{"compound": "rutile-phase TiO2 containing 1 Mg in place of Ti and 2 F in place of O per 8 formula units", "system": "space group C2/m, lowest-energy configuration sampled, fully relaxed at zero pressure", "method": "r2SCAN+rVV10", "remark": "not checked against measurements", "mean bond length of Ti [Å]": 1.940, "shortest bond of Ti [Å]": 1.817, "effective coordination number of Ti": 5.7, "largest displacement of Ti from its ideal site [Å]": 0.18, "mean bond length of Mg [Å]": 2.014, "shortest bond of Mg [Å]": 1.996}
{"compound": "TiO2 in the anatase structure", "system": "(100) thin film, -3% in-plane biaxial strain, Imma symmetry", "method": "r2SCAN+rVV10", "remark": "not checked against measurements; its symmetry isn't settled", "mean bond length of Ti [Å]": 1.923, "shortest bond of Ti [Å]": 1.875, "effective coordination number of Ti": 5.9, "largest displacement of Ti from its ideal site [Å]": 0.05, "largest displacement of O from its ideal site [Å]": 0.04}
{"compound": "rutile-structured TiO2 with 2 yttrium substituted for titanium and 1 missing oxygen atom per 8 formula units", "system": "lowest-energy config. found, fully strained (101) epi film on MoO2, SG P1", "method": "r2SCAN+rVV10", "remark": "not checked against measurements", "mean bond length of Ti [Å]": 1.905, "shortest bond of Ti [Å]": 1.760, "effective coordination number of Ti": 4.9, "largest displacement of Ti from its ideal site [Å]": 0.46, "mean bond length of Y [Å]": 2.240, "shortest bond of Y [Å]": 2.197}
{"compound": "brookite TiO2 with 1 Ge for Ti in 16 formula units", "system": "stress-free, space group P1", "method": "r2SCAN+rVV10", "remark": "not checked against measurements; the brookite cell's phonons weren't tested", "mean bond length of Ti [Å]": 1.943, "effective coordination number of Ti": 5.8, "mean bond length of Ge [Å]": 1.897, "effective coordination number of Ge": 6}
{"compound": "defective TiO2 (structure type α-PbO2) with 1 O missing and 2 Ti substituted by Sc in 12 f.u.", "system": "energetically preferred among sampled configurations, mechanically free, P1 structure", "method": "r2SCAN+rVV10", "remark": "not checked against measurements; the α-PbO2-type cell's phonons weren't tested", "mean bond length of Ti [Å]": 1.923, "effective coordination number of Ti": 5.2, "mean bond length of Sc [Å]": 2.099, "effective coordination number of Sc": 5.8}
{"compound": "Zr-doped rutile TiO2 (1 Zr replacing Ti in 16 formula units)", "system": "stress-free, space group Fmmm", "method": "r2SCAN+rVV10", "remark": "not checked against measurements; its symmetry isn't settled", "mean bond length of Ti [Å]": 1.957, "shortest bond of Ti [Å]": 1.924, "effective coordination number of Ti": 6, "largest displacement of Ti from its ideal site [Å]": 0.05, "mean bond length of Zr [Å]": 2.067, "shortest bond of Zr [Å]": 2.066}
{"compound": "rutile-structured TiO2 with 2 scandium substituted for titanium and 1 missing oxygen atom per 8 formula units", "system": "min-energy config. found, (001) film, -2% biaxial strain, SG Imm2", "method": "r2SCAN+rVV10", "remark": "not checked against measurements", "mean bond length of Ti [Å]": 1.904, "shortest bond of Ti [Å]": 1.767, "effective coordination number of Ti": 5.2, "largest displacement of Ti from its ideal site [Å]": 0.39, "mean bond length of Sc [Å]": 2.088, "shortest bond of Sc [Å]": 2.050}
{"compound": "anatase polymorph of TiO2 with substitution of 1 Ti by Y and 1 O by F in every 8 formula units", "system": "lowest-energy config. found, stress = 0, SG Cm", "method": "r2SCAN+rVV10", "remark": "not checked against measurements; functionals give different space groups", "mean bond length of Ti [Å]": 1.937, "shortest bond of Ti [Å]": 1.857, "effective coordination number of Ti": 5.8, "largest displacement of Ti from its ideal site [Å]": 0.28, "mean bond length of Y [Å]": 2.220, "shortest bond of Y [Å]": 2.127}
{"compound": "4-formula-unit perovskite SrTiO3 cell containing 1 Al and 1 Nb in place of Ti atoms", "system": "space group P4/m, lowest-energy configuration sampled, fully relaxed at zero pressure", "method": "r2SCAN+rVV10", "remark": "not checked against measurements", "mean bond length of Ti [Å]": 1.957, "shortest bond of Ti [Å]": 1.934, "effective coordination number of Ti": 6, "largest displacement of Ti from its ideal site [Å]": 0.00, "largest displacement of O from its ideal site [Å]": 0.35}
{"compound": "α-PbO2-type TiO2 with 1 Sc for Ti and 1 Ta for Ti in 16 formula units", "system": "lowest arrangement found, stress-free, space group P1", "method": "r2SCAN+rVV10", "remark": "not checked against measurements; the α-PbO2-type cell's phonons weren't tested", "mean bond length of Ti [Å]": 1.941, "effective coordination number of Ti": 5.5, "mean bond length of Ta [Å]": 1.973, "effective coordination number of Ta": 5.7, "mean bond length of Sc [Å]": 2.076, "effective coordination number of Sc": 5.9}
{"compound": "Si-doped rutile TiO2 (1 Si replacing Ti in 8 formula units)", "system": "(110) epitaxial film at a biaxial misfit strain of +2%, C2 phase", "method": "r2SCAN+rVV10", "remark": "not checked against measurements; for one orientation of the dopants", "mean bond length of Ti [Å]": 1.960, "shortest bond of Ti [Å]": 1.852, "effective coordination number of Ti": 5.8, "largest displacement of Ti from its ideal site [Å]": 0.12, "mean bond length of Si [Å]": 1.775, "shortest bond of Si [Å]": 1.726}
{"compound": "anatase cell of 16 TiO2 units with 1 of its titanium atoms replaced by tellurium", "system": "SG C2, stress = 0", "method": "r2SCAN+rVV10", "remark": "not checked against measurements", "mean bond length of Ti [Å]": 1.949, "effective coordination number of Ti": 5.9, "mean bond length of Te [Å]": 2.066, "effective coordination number of Te": 5.8}
{"compound": "defective TiO2 (structure type α-PbO2) with 1 O missing and 1 Ti substituted by Be in 16 f.u.", "system": "energetically preferred among sampled configurations, mechanically free, P1 structure", "method": "r2SCAN+rVV10", "remark": "not checked against measurements; the α-PbO2-type cell is partly reconstructed; the α-PbO2-type cell's phonons weren't tested", "mean bond length of Ti [Å]": 1.930, "effective coordination number of Ti": 5.3, "mean bond length of Be [Å]": 1.639, "effective coordination number of Be": 3.8}
{"compound": "rutile TiO2 with 2 La for Ti and 1 O vacancy in 8 formula units", "system": "lowest arrangement found, (110) film at -2% biaxial strain, space group P1", "method": "r2SCAN+rVV10", "remark": "not checked against measurements; the rutile cell is probably only metastable; the rutile cell is partly reconstructed; for one orientation of the dopants", "mean bond length of Ti [Å]": 1.889, "shortest bond of Ti [Å]": 1.721, "effective coordination number of Ti": 4.8, "largest displacement of Ti from its ideal site [Å]": 0.84, "mean bond length of La [Å]": 2.390, "shortest bond of La [Å]": 2.299}
{"compound": "rutile-type TiO2", "system": "(100) film strained 25% of the way to the lattice of MoO2, space group Pnnm", "method": "r2SCAN+rVV10", "remark": "not checked against measurements", "mean bond length of Ti [Å]": 1.950, "shortest bond of Ti [Å]": 1.935, "effective coordination number of Ti": 6, "largest displacement of Ti from its ideal site [Å]": 0.00, "largest displacement of O from its ideal site [Å]": 0.03}
{"compound": "rutile TiO2 with 1 Sr_Ti and 2 H_i per 16-f.u. cell", "system": "energetically preferred among sampled configurations, mechanically free, P1 structure", "method": "r2SCAN+rVV10", "remark": "not checked against measurements; the rutile cell can't hold a distortion that may lower it", "mean bond length of Ti [Å]": 1.945, "shortest bond of Ti [Å]": 1.798, "effective coordination number of Ti": 5.5, "largest displacement of Ti from its ideal site [Å]": 0.28, "mean bond length of Sr [Å]": 2.329, "shortest bond of Sr [Å]": 2.297}